DFT results

1. Zr₂TiBi in P4/mmm, no. 123: r2SCAN V_zz at the Zr nucleus -4.12 ×10²¹ V/m², EFG asymmetry (Zr) 0.00, Zr quadrupolar coupling constant C_Q (absolute value) 17.5 MHz, highest Zr NQR frequency 5.26 MHz, V_zz at the Ti nucleus 4.35 ×10²¹ V/m², EFG asymmetry (Ti) 0.00
2. La₂Ni₄SnP₃ in P4̄m2, no. 115, recoil-free γ-ray resonance absorption by tin-119: r2SCAN tin isomer shift referenced to SnO₂ or CaSnO₃ 1.96 mm/s, ΔE_Q(Sn) 2.16 mm/s, V_zz at the Sn nucleus -26.1 ×10²¹ V/m², EFG asymmetry (Sn) 0.00
3. Rb₂MgBr₄ in I4/mmm, no. 139: r²SCAN+rVV10 mean atomic volume 33.4 Å^3/atom
4. Y₆Sb₂PTe₃ in C2/m, no. 12: r²SCAN+rVV10 stiffness matrix element C46 -10.2 GPa
5. Sr₅Ga₂As₆ in Pbam, no. 55: r²SCAN+rVV10 average volume of strontium atoms by Bader partitioning 19.4 Å³, average volume of gallium atoms by Bader partitioning 18.5 Å³, average volume of arsenic atoms by Bader partitioning 36.0 Å³
6. BaLaGaO₄ in P2₁/m, no. 11: HSE06 theoretical direct gap E_g^dir 5.19 eV, theoretical band gap including spin-orbit coupling 5.19 eV
7. Mg₄NbRh₅ in P4/mmm, no. 123: r2SCAN shortest Mg–Rh bond length 2.64 Å, shortest Nb–Rh bond length 2.67 Å
8. ScZrIrPt in F4̄3m, no. 216: r2SCAN σ_abs/V for a small spherical nanoparticle in water at λ = 400–700 nm 23 μm²/μm³, σ_abs/V for a small spherical nanoparticle in water at λ = 700–1350 nm 4.8 μm²/μm³
9. Sc₂Pt₃Zn₂ in C2/m, no. 12: r2SCAN imaginary part of the interband dielectric function at 3 eV 9.2, imaginary part of the interband dielectric function at 5 eV 13
10. AgCrSnS₃ in Cmcm, no. 63: r2SCAN effective mass of electrons 1.10 m0
11. La2Mg3Cu2Al in Cm: r2SCAN V_zz at the Al nucleus 1.09 ×10²¹ V/m², EFG asymmetry (Al) 0.02, Al quadrupolar coupling constant C_Q (absolute value) 3.87 MHz, highest Al NQR frequency 1.16 MHz
12. Au₆Zn₁₂Ga in R3̄, no. 148: r2SCAN enthalpy of formation -0.15 eV/atom
13. Cs₃Mo₂Cl₉ in P6₃/mmc, no. 194: HSE06 theoretical bandgap energy 3.59 eV
14. zinc-blende boron monophosphide in F4̄3m, no. 216: r²SCAN shifted to the HSE06 gap absorption coefficient at 589 nm from direct transitions 0.00 per μm, ideal solar cell efficiency η (thickness L = 0.5 μm, direct absorption) 0.0 %
15. Sc₂Pt₃AuSi₄ in P4̄m2, no. 115: r2SCAN D(E_F) with spin-orbit interaction 0.37 per eV per atom
16. Cs2KLuCl6 in Fm-3m: r²SCAN+rVV10 shifted to the HSE06 gap long-wavelength refractive index 1.65, high-frequency dielectric constant 2.72, real part of the complex refractive index at 589 nm 1.67, Abbe's number 45, E_onset (direct absorption, α = 1/μm) 6.81 eV, theoretical absorption onset energy minus bandgap 0.15 eV